r2SCAN predicts that CoFe (Pm$\bar{3}$m) (in shear on (110) along [001], other stresses relaxed) (remark: past the first instability in PBEsol) has a true shear stress τ at γ = 21% of 21.1 GPa, a true shear stress τ at γ = 24.5% of 21.5 GPa, a true shear stress τ at γ = 28% of 21.2 GPa and a true shear stress τ at γ = 31.5% of 20.3 GPa.
DD-PBE0 on HSE06 geometries gives a silver dopant on an aluminum site in sapphire (Al$_2$O$_3$) (charge 0, spin 1, about C3 symmetry, nucleus: Al with 6 O at 1.82 to 1.99 Å, 3.25 Å from the atom with the most spin, mean of 3 alike) (remark: the sign means little, as η is near 1) a ²⁷Al C$_Q$ of -3.01 MHz.
r2SCAN + Kubo-Greenwood on PBEsol geometries predicts that a random distribution of Ga on the Rh sublattice of Rh (Fm$\bar{3}$m) (12.0 per 100 lattice sites, atoms at rest, averaged over directions) has a residual electrical resistivity of 41.5 μΩ-cm and a residual resistivity per unit defect concentration of 3.5 μΩ cm per % of sites.
binary-encounter-Bethe (BEB) theory on G0W0 levels//ωB97X-D3(BJ) predicts that gaseous IrCp(CO)(SMe2) (name: carbonyl(cyclopentadienyl)(dimethyl sulfide)iridium) (remark: not checked against measurements) has a Maxwell-averaged electron ionisation rate coefficient ⟨σv⟩ at T$_e$ = 2 eV of 2.6e-15 m³/s, a Maxwell-averaged electron ionisation rate coefficient ⟨σv⟩ at T$_e$ = 3 eV of 1.4e-14 m³/s, a Maxwell-averaged electron ionisation rate coefficient ⟨σv⟩ at T$_e$ = 5 eV of 6.4e-14 m³/s and a Maxwell-averaged electron ionisation rate coefficient ⟨σv⟩ at T$_e$ = 10 eV of 2.7e-13 m³/s.
r2SCAN gives V_O in amorphous In-Mg-O (In:Mg = 5:1 at. ratio) (mean over sites, Fermi level at the conduction band minimum, against ½O2) (remark: a learned potential made the glass; not checked against measurements; some of its traps are shallow in r2SCAN, and may ionise in a larger cell) a charged-state formation energy (q = 0) of 3.53 eV.
RPBE//r2SCAN+rVV10 predicts that the reaction GaCl3(NMe3)2* + 3 H* (on O) → Ga vacancy holding 3 H + GaCl3(NMe3)2(g) at a top Ga atom (originally bonded to 3 O) on clean β-Ga$_2$O$_3$(010) surface (1.37 nm² cell) (remark: not checked against measurements; a state may be metastable; the surface is metastable, as it has a lower form) has an energy change on desorption of the etch product of -0.52 eV.
HSE06 predicts that a bismuth dopant on an yttrium site in cubic Y$_2$O$_3$ (Ia$\bar{3}$) (charge -1, spin 1/2, on the Y site with 6 O at a mean 2.28 Å, about C3 symmetry, nucleus: Bi with 6 O at 2.37 to 2.61 Å, part of the defect and with the most spin) (remark: this charge is never the stable one; the isotropic part lacks core polarization) has an A$_{iso}$(²⁰⁹Bi) of -1599 MHz and an anisotropic ²⁰⁹Bi hyperfine constant b (A∥ = a + 2b) of 615 MHz.
RPBE//r2SCAN+rVV10 gives the etch step (*O)Si(OH)3 + H2O(g) → *OH + Si(OH)4(g) (H2O breaking the last Si-O back bond; once the site has reacted with 2 H2O) on SiO$_2$ (amorphous, free surface OH: 1.4 nm⁻²) (at the Si that starts bonded to O at 1.61, O at 1.63, O at 1.63 and O at 1.63 Å, whose 1.63 Å bond breaks, 1.45 nm² cell) (remark: not checked against measurements; one patch of a glass that a learned potential made; one site of one small amorphous model; the reference surface relaxed to a lower form; the surface is metastable, as it has a lower form) a pre-reaction adsorption energy (negative = favorable) of -0.38 eV, a ΔE$_{rxn}$ with reactants and products at infinite separation of -0.03 eV, a relative energy of the adsorbed product state (separated reactants = 0) of 0.18 eV and an energy required to desorb the volatile reaction product of -0.21 eV.
rev-vdW-DF2//r2SCAN+rVV10 predicts that the reaction H* + H* → H2(g) (recombinative desorption) at two neighbouring top atoms (In-H and In-H) on H-covered (0001) surface of InN (H on three top atoms in four, 1.30 nm² cell) (remark: not checked against measurements; its electronic state is in doubt) has a ΔE(ads. products), pre-desorption reaction energy of 0.42 eV and an energy cost of desorbing the gaseous product from the surface of 0.04 eV.
PBEsol + non-self-consistent spin-orbit coupling on rescaled r2SCAN geometries predicts that a substrate-free layer, 0.71 nm thick, parallel to the (0001) plane of WC (P$\bar{6}$m2) (5 atomic layers, both faces W-terminated, with 6.8 O atoms/nm² adsorbed in an ordered layer on the top face, 300 K, current along [1-100]) (remark: not checked against measurements) has a ballistic Landauer conductance per width of 4.62 G₀/nm, a specific ballistic conductance G$_b$/A of 0.507 ×10¹⁵ S/m², a ballistic G/A as a fraction of the bulk value of 1.70, a conductivity relative to bulk at the same constant relaxation time of 1.52 and a fraction of the adsorbate-free film's ballistic conductance along the same lattice direction of 0.753.
a mean-field microkinetic model on r2SCAN+rVV10//rev-vdW-DF2 (worse than guessing on published processes) predicts that plasma-free ALD of NiSi on Ni/Si-terminated NiSi(111) using Ni(EtCp)₂ followed by Si$_2$H$_6$ (doses: 10 Pa for 2 s then 100 Pa for 10 s, with 5 s purges) (remark: this model missed its lab check; growth from the precursor alone may be false; the model has no sink for the precursor's carbon, so any that stays limits growth; no growth of NiSi; that may be false, as this functional puts deposition too far uphill) has a net number of Ni atoms deposited per unit area per cycle at 100 °C of 0.012 atoms/nm² and a net number of Si atoms deposited per unit area per cycle at 100 °C of 0.024 atoms/nm².
RPBE//rev-vdW-DF2 predicts that Si$_2$Cl$_6$* → SiCl$_2$SiCl$_3$* + Cl* on CoSi(100) (Co/Si-terminated) with 2.6 nm⁻² of preadsorbed acetylacetonate (1.56 nm² cell, acac: acetylacetonate) (remark: getting through the layer probably has a higher barrier; it binds differently on the clean surface; the clean surface's cell may differ in width) has a coverage-induced shift of the transition-state energy from its clean-surface value, both relative to the gas phase of 2.20 eV.
BEEF-vdW on rescaled rev-vdW-DF2 geometries predicts that substitutional Pd on one Sc site 4.8 Å below the Sc-terminated ScSi(010) surface (axes c < a < b) (remark: the same calculation in rev-vdW-DF2 missed its lab check on pure metals) has a Pd-for-Sc substitution energy vs. solid palladium and scandium of 1.41 eV.
HSE06-D3(BJ)//r2SCAN+rVV10 predicts that the etch step *Ga + *NH + HF(g) + HF(g) → *Ga-F + *NH-H + HF(g) (HF splitting its H-F bond over Ga and NH, with a second HF as the proton's relay) on NH$_2$/H-terminated GaN(10$\bar{1}$0) (one NH$_2$ per surface Ga, one H per surface N) (0.99 nm² cell) has a theoretical energy gap E$_g$ of the thin slab with its surface states prior to the reaction of 3.57 eV, a pre-reaction highest occupied energy level of the slab with respect to vacuum of -5.74 eV and a slab LUMO energy vs. vacuum before the reaction step of -2.17 eV.
r2SCAN+rVV10 predicts that one Ar atom in InGaZnO$_4$ (amorphous) (at one cell's bottleneck, in a ring of 3 Ga, 1 In, 1 Zn and 5 O atoms, centred 1.09 Å from the nearest atom of the undisturbed glass, closest contact Ar to O 2.53 Å, at the transition state) (remark: a learned potential made the glass; bonds of the glass change; a lower path may be missing; the top is approximate, as no saddle converged) has an atoms-in-molecules (AIM) charge on argon of -0.05 e, a max. atomic displ. (host atoms) of 1.62 Å, a host strain energy of 2.20 eV and a residual strain energy after gas removal of 0.77 eV.
r2SCAN+rVV10 gives WCl$_5$ on the clean TiN(111) surface, Ti-terminated (coverage 1.08 per nm², intact) (remark: this method missed its lab check; the program warned about an electronic state; may include a change of the slab's magnetic state; the slab's magnetism is unchecked; the slab's magnetism is probably much exaggerated; at best metastable, as a reacted form is lower in r2SCAN+rVV10) an adsorption energy, negative when adsorption is favourable of -8.08 eV.
PBEsol gives the band of the antisymmetric N-C stretch of CH3 bonded to N (one mode per cell) at the reacting site after the step N-Hf(NH2)(NMe2)2* + NH3 → N-Hf(NH2)2(NMe2)* + HNMe2 (earlier: Hf(NMe2)4 binds at N-H and loses NMe2 as HNMe2, then NH3 replaces the grafted group's NMe2 with NH2, releasing HNMe2) on β-Si$_3$N$_4$(0001) with 6.0 NH$_2$/nm² and 6.0 NH/nm² (1.5 nm² cell) (remark: another conformer than in r2SCAN+rVV10; the product may have lower forms) an average length of the stretching bonds of 1.442 Å.
r2SCAN+rVV10 predicts that the etch step (*Ge)GeF3 → *GeF + GeF2(g) (GeF2 leaving; once the site has reacted with 2 HF) on Ge(111), with one H on each top Ge atom (1.25 nm² cell) (remark: may include the relief of strain in an etched pit) has a post-reaction outward dipole of the simulation cell minus that of the pre-reaction surface (any gas-phase product excluded) of 0.42 e Å.
r2SCAN predicts that a C dangling bond (backed by three Si) with added F near the interface of SiO2 on 4H-SiC(11-20) (0.9 Å into the 4H-SiC from interface 2) (remark: one site in one model; the site was built around H, so may be tight; a lower structure may be missing; the passivant doesn't stay bonded at the defect; the defect moves or rebonds away from this site; its rebonding leaves an atom further out short of a bond; its depth differs with its charge; not checked against measurements) has an E$_b$ vs. free F atom (E$_F$ = E$_c$ of 4H-SiC, > 0 if bound) of 3.74 eV.
r2SCAN+rVV10 gives monolayer PbGeS$_2$ in the SnS structure, Ge and S on top, Pb and S at the bottom (second-lowest form kept from a search in a 2×2 cell, on the polar form's lattice, space group Cmm2) (remark: not checked against measurements; only roughly relaxed, and may have returned to the polar or another known form) an energy difference ΔE relative to the polar phase of 2.00 meV per 4-atom cell, an absolute electrostatic potential step across it of 1.46 V and a vertical distance between the topmost and bottommost atoms of 2.68 Å.
transition-state theory on r2SCAN+rVV10 predicts that a single W adatom on Au(111) under 1.5% of biaxial compression (remark: not checked against measurements; the adatom is metastable, as it's lower once it enters or rearranges the surface; the prefactor is assumed, and may be tenfold off) has a site-exchange rate per path with a top-layer atom, 25 °C of 1.8e+07 s⁻¹, a site-exchange rate per path with a top-layer atom, 100 °C of 1.8e+08 s⁻¹, a site-exchange rate per path with a top-layer atom, 250 °C of 2.5e+09 s⁻¹ and a site-exchange rate per path with a top-layer atom, 400 °C of 1.1e+10 s⁻¹.
rev-vdW-DF2 predicts that the reaction Ni(tmeda)Cl2* + Si* → Ni(tmeda)Cl* + SiCl* on Ni(111) (tmeda: tetramethylethylenediamine) (remark: this method missed its lab check; the path may rise further; only an estimate, as no saddle converged; the top lies below the separated reactants or products) has a transition-state energy relative to the separately adsorbed reactants of -0.17 eV.
PBE0-D3(BJ)//ωB97X-D3(BJ) predicts that the gas-phase dissociative electron attachment e⁻ + W(CO)4(NMe3) → W(CO)3(NMe3)⁻ + CO (remark: not checked against measurements) has a thermochemical threshold at 0 K of 1.01 eV.
RPBE//r2SCAN+rVV10 gives the reaction Sn* + 4 F* + 2 HBr(g) → Sn vacancy + SnF2Br2(g) + 2 HF(g) at a top Sn atom (originally bonded to 6 F) on SnF$_4$(001) facet (1.65 nm² cell) (remark: r2SCAN+rVV10 missed its lab check on which materials etch) a net reaction energy per atom removed of 0.35 eV.